Q: What does DFT-r2SCAN give for the neutral Sc_Zn defect in ZnSc3O (Pm-3m, #221) (40-atom cell)?
A: The mean outward displacement of first-shell atoms from the defect site is 0.032 Å and the largest host-atom relaxation distance is 0.035 Å.

Task: estimate the DFT-PBEsol result for Al2Cu3Au(001) surface (I41/amd, #141) (17.2 Å film).
Answer: calculated energy band gap 0.0 eV

Q: What does N12 give for the neutral Ir_Na defect in IrCaNaH6 (F-43m, #216) (72-atom cell)?
A: The total magnetization of the cell is 2 μB and the highest spin moment of any atom is 1.184 μB.

Task: estimate the optB88-vdW result for a neutral Ir vacancy in IrAsTe (Pmn21) (24-atom cell, from the pure elements) (remark: doubtful: it includes the strain energy of another functional's geometry).
Answer: defect formation enthalpy ΔH_f 2.2 eV

Task: estimate the rev-vdW-DF2 result for Nb2Ti3(001) surface (I4/mmm, #139) (7.3 Å film) (remark: doubtful: it includes the strain energy of another functional's geometry).
Answer: surface energy γ 1.9 J/m^2

Q: What does SCAN+rVV10 give for ZnHg4Se4Te(100) surface (Imm2, #44) (8.6 Å film)?
A: The EA is 4.7 eV.

Q: What does DFT-r2SCAN give for MoNb2(001) surface (I4/mmm, #139) (4.9 Å film)?
A: The surface energy γ is 2.6 J/m^2.

Q: What does optPBE-vdW give for the S_As defect in Al5P3AsSb (R3m, #160) (1 in 4)?
A: The calculated HOMO-LUMO energy gap ΔE_HL is 0.000 eV.

Q: What does DFT-HSE06 give for the (010) surface of Ag2Al (P21/m) (10.4 Å film) (remark: doubtful: it includes the strain energy of another functional's geometry)?
A: The surface energy γ is 1.0 J/m^2.

Task: estimate the DFT-PBEsol result for the (110) surface of TaO (Pm-3m) (9.9 Å film).
Answer: near-Fermi-level density of states (DOS, window half-width ≈ 0.2 eV) 0.567 states/eV per atom

Q: What does r2SCAN+rVV10 give for GaTaOBr2Cl2 (P1, #1) (remark: doubtful: it includes the strain energy of another functional's geometry)?
A: The ΔE_mix vs. C2 TaGaOCl4 and C2 TaGaOBr4 is 3.895 meV atom⁻¹.

Q: What does DFT-r2SCAN give for the Sc_Ta defect in Cu3Au-type Ir3Ta (1 in 8)?
A: The cell parameter a is 3.900 Å, the avg. dopant–NN distance (12 neighbors) is 2.785 Å and the change in average atomic volume is 0.136 %.

Q: What does PET-MAD-S 1.6 (machine-learned potential) give for Pd8Te (I4/mmm, #139)?
A: The bulk modulus is 158 GPa.

Task: estimate the DFT-PBEsol result for Sn2Ni3Cu2(010) surface (Cm, #8) (5.8 Å film).
Answer: near-Fermi-level density of states (DOS, window half-width ≈ 0.2 eV) 0.618 states/eV per atom

Task: estimate the optB86b-vdW result for the W_Sc defect in GaPtSc (P-62m, #189) (16.7% W).
Answer: near-Fermi-level density of states (DOS, window half-width ≈ 0.4 eV) 0.512 states/eV per atom

Task: estimate the HSE06+D3(BJ) result for Sb substituting for S (site 2 of 4) in TaNbW2S8 (P-6m2) (1 in 24).
Answer: near-Fermi-level density of states (DOS, window half-width ≈ 0.4 eV) 0.425 states/eV per atom

Q: What does DFT-r2SCAN give for a neutral P-on-N antisite (site 5 of 7) in Ga6Al2N7P (P3m1) (48-atom cell, from the pure elements)?
A: The defect formation enthalpy ΔH_f is 2.4 eV.

Q: What does r2SCAN+D3(BJ) give for the neutral V_Te defect (site 3 of 4) in NbTaZr2Te8 (P-3m1, #164) (36-atom cell, from the pure elements) (remark: doubtful: a reported test of magnetic order or of stability may not show what is said of it)?
A: The defect formation enthalpy ΔH_f is 2.8 eV.

Q: What does PET-OMat-S+D3(BJ) (machine-learned potential) give for ZnCd4Se2Te3 (R3m, #160)?
A: The min. optical phonon freq. at Γ (imag. as negative) is 19.82 cm^-1.

Task: estimate the DFT-r2SCAN result for ordered ZnS0.8Te0.2 (I-4, #82).
Answer: ΔH_f -0.9 eV atom⁻¹

Task: estimate the HISS result for MoTi4N4(100) surface (I4/m, #87) (13.2 Å film).
Answer: E_vac − E_F 2.7 eV

Task: estimate the r2SCAN+rVV10 result for the Ti_Fe defect in FeNaFr2Cl6 (Fm-3m, #225) (1 in 4) (remark: doubtful: the moment doesn't fit the electron count, so bands are partly filled on this k-mesh).
Answer: total magnetization of the cell 14.52 μB and highest spin moment of any atom 3.995 μB

Q: What does DFT-PBEsol give for the neutral V_Sn defect in SnCu2MgTe4 (P-42m, #111) (32-atom cell, from the pure elements)?
A: The defect formation enthalpy ΔH_f is 2.2 eV.

Task: estimate the DFT-PBEsol result for AuRhNb(110) surface (I4mm, #107) (7.1 Å film).
Answer: near-Fermi-level density of states (DOS, window half-width ≈ 0.2 eV) 0.775 states/eV per atom